First-principles data

According to PBEsol ΔSCF on r2SCAN+rVV10 geometries, a surface Hf atom (bonded to 4 O, and to C of the adsorbate; 0.8 Å below the adsorbate-free surface's top heavy atom) beside reacted AlMe3 (split into C2H6Al (on Hf and O) and CH3 (on Hf)) on clean monoclinic HfO2(001) slab (surface concentration Γ = 0.95 nm⁻²) (remark: its lab check passed, but had no case like this; the surface is metastable, as it has a lower form; its calibration, in a metal, may not carry over; other products may be lower; less sure for a transition metal in a compound) has a core-level Hf 4f7/2 binding energy (from the vacuum level of the adsorbate-free surface, calibrated to one measured line) of 21.47 eV.